Calculated properties

formula & case & theory & remark & result \\
\hline
amorphous Si$_3$N$_4$ with 4.3 NH$_2$ and 4.3 NH per 100 Å² of surface & reaction C5H9O2* + H* → tBuCOOH at a full inhibitor layer of pivalic acid (bound by tBuCOOH + NH2* → C5H9O2* + NH3; 3.4 per nm²), 1.16 nm² supercell & transition-state theory on ωB97M-V//r2SCAN+rVV10 & r2SCAN+rVV10 missed its lab check on layers' densities and losses; a higher saddle may lie on the way; its edge-sharing tetrahedra may be unusually reactive; one patch of a glass that a learned potential made; the loss may only thin the layer; the slab has a lower form & lg(r$_{net}$ / s⁻¹) per site, competing pathways excluded, T = 150 °C -28.5; lg(r$_{net}$ / s⁻¹) per site, competing pathways excluded, T = 250 °C -19.4; lg(r$_{net}$ / s⁻¹) per site, competing pathways excluded, T = 350 °C -13.2; lg(r$_{net}$ / s⁻¹) per site, competing pathways excluded, T = 450 °C -8.9 \\
otherwise Br-covered Si(001)-2×1 & reaction PH3(g) → PH2* + H* (dissociative adsorption) at the two atoms of one dimer (bare Si and bare Si), 2.36 nm² cell & r2SCAN+rVV10 & - & P-Si bond length of the newly formed bond in the product 2.27 angstrom; H-Si bond length of the newly formed bond in the product 1.49 angstrom \\
bimolecular surface reaction of MoO$_2$Cl$_2$ and AlH$_2$ adsorbates to AlH$_2$Cl and MoO$_2$Cl adsorbates on the (110) face of molybdenum & - & harmonic transition-state theory on rev-vdW-DF2 & this method missed its lab check on barriers; close to its periodic image, so may depend on the cell's size; only an estimate, as no saddle converged & 200 °C forward rate constant per site at unit coverages, log10(k/s⁻¹) 7.2; 300 °C forward rate constant per site at unit coverages, log10(k/s⁻¹) 8.2; 400 °C forward rate constant per site at unit coverages, log10(k/s⁻¹) 8.9; common logarithm of the rate constant of the back reaction in s⁻¹ per site, at 300 °C and unit coverages 6.9 \\
fluorinated monoclinic HfO2(001), with 7.6 bridging F per nm² & surface Hf atom (bonded to 4 O and 2 F, and to Cl of the adsorbate; 1.0 Å below the adsorbate-free surface's top heavy atom) beside intact adsorbed HfCl4, coverage 0.95 per nm² & r2SCAN ΔSCF on r2SCAN+rVV10 geometries & its lab check passed, but had no case like this; one of several forms of this termination; the surface is metastable, as it has a lower form; less sure for a transition metal in a compound & ΔE$_B$(Hf 4f7/2) relative to the substrate line 0.05 eV; Hf 4f7/2 initial-state shift vs. the substrate line -0.16 eV; Hf 4f7/2 core-level shift from the substrate line (final-state part only) 0.21 eV \\